Computed values

1. Ti5As3N (P6_3/mcm): r²SCAN real permittivity ε′ at 633 nm -0.95, ε2 at 633 nm 18
2. SrGe2O5 (Cmce): r²SCAN energy offset between the first and second valence bands 0.00 eV
3. Co2Mg2Sc7 (Imm2): r²SCAN Co-site Vzz -4.50 ×10²¹ V/m², electric field gradient asymmetry η at the cobalt nucleus 0.80, Co NQCC (absolute value) 45.7 MHz, highest ν_NQR(Co) 9.11 MHz
4. PuRuB4 (Pbam): r²SCAN largest sphere-integrated spin magnetic moment 4.29 μ_B, energy of the most stable non-altermagnetic spin configuration with respect to the most stable altermagnetic one -87 meV per magnetic atom